{"formula": "ordered Hf₀.₅Ti₀.₅Ru", "sg": "Fm-3m", "xc": "DFT-PBEsol", "theoretical band gap [eV]": 0.00}
{"formula": "MnF2Cl2", "sg": "P2/c", "case": "at 4.5 GPa", "xc": "r2SCAN+rVV10", "remark": "doubtful: differences from other cells or methods may come from unequal k-meshes, smearings or other settings", "maximum atom-resolved spin moment [μ_B]": 2.568}
{"formula": "WMoRuPt", "sg": "Pmmm", "xc": "DFT (r2SCAN)", "theoretical band gap [eV]": 0.00}
{"formula": "Mg₈Cu₂AlZn", "sg": "P422", "xc": "hybrid DFT (HSE06)", "DOS within ~0.4 eV of EF [states/eV per atom]": 0.316, "maximum zone-centre vibrational frequency of the computational cell [1/cm]": 296.3, "mixing energy relative to Mg₄CuZn and Mg₄CuAl in the I422 structure [meV atom⁻¹]": 1.060}
{"formula": "Au₂Ag₂In", "sg": "C2/m", "xc": "SevenNet-l3i5 (machine-learned potential)", "bulk modulus B0 [GPa]": 97}
{"formula": "Cu3Sc2AlO6", "sg": "C2/m", "xc": "DFT (r2SCAN)", "mean bond length at the Al site for 6-fold coordination [Å]": 1.925, "mean bond length at the Sc site for 6-fold coordination [Å]": 2.117}
{"formula": "Na₂SrPbBr₆", "sg": "R3", "xc": "r2SCAN+rVV10+SOC", "orientationally averaged effective hole mass (harmonic average) [m₀]": 2.013}
{"formula": "ZrRuPdGa", "sg": "I-4m2", "xc": "hybrid DFT (HSE06)", "elastic modulus C13 [GPa]": 157.8, "elastic modulus C33 [GPa]": 253.6, "elastic modulus C44 [GPa]": 85.83, "Poisson's ratio (Voigt–Reuss–Hill average)": 0.332, "aggregate compressional wave velocity VP [km/s]": 5.378, "transverse acoustic velocity vT in polycrystalline form [km/s]": 2.695}
{"formula": "MgZn₃S₂Se₂", "sg": "Fmm2", "xc": "DFT (r2SCAN)", "D_calc [g/cm3]": 4.192, "mean NN distance [Å]": 2.389, "cell parameter a [Å]": 7.899, "lattice constant b [Å]": 7.942, "cell parameter along the c axis [Å]": 11.18, "average of the 4 shortest interatomic distances from the Zn site [Å]": 2.401}
{"formula": "Cd2SiGePSbAs2", "sg": "P1", "xc": "hybrid DFT (HSE06)", "cell volume per atom [Å³ per atom]": 25.3}
{"formula": "Cd₄ZnSe₂Te₃", "sg": "R3m", "xc": "PET-OMat-S (machine-learned potential)", "bulk modulus B0 [GPa]": 38}
{"formula": "TiAs₂O₆Cl₂", "sg": "P-3", "xc": "G0W0+BSE", "binding energy of the lowest Q = 0 exciton [eV]": 1.377, "first bright exciton energy EX [eV]": 5.451, "n_BSE(589 nm)": 1.762}
{"formula": "CdPbSTe", "sg": "Pmm2", "xc": "hybrid DFT (HSE06)", "lowest optical-branch frequency at the BZ center (negative for an imaginary mode) [1/cm]": 45.30}
{"formula": "312 MAX phase Ti₃C₂Ge", "case": "-1.6% biaxial strain in the (0001) plane", "xc": "DFT (r2SCAN)", "out-of-plane strain ε⊥ for the (0001) orientation [%]": 0.882}
{"formula": "Al₅P₂As₂Bi", "sg": "R3m", "xc": "DFT (r2SCAN)", "lowest optical-branch frequency at the BZ center (negative for an imaginary mode) [1/cm]": 38.37}
{"formula": "LaPtSb", "sg": "I41md", "xc": "DFT-PBEsol", "theoretical band gap [eV]": 0.00}